Calculated properties

r2SCAN+rVV10 run on ZrO2 in the antipolar orthorhombic phase, space group Pbca (No. 61), εxx = εyy = 0% referred to the polar phase's (001) plane, this phase's own lowest-energy orientation finished: effective coordination number of Zr = 6.8, mean bond length of Zr = 2.149 Å, effective coordination number of O = 3.5, mean bond length of O = 2.147 Å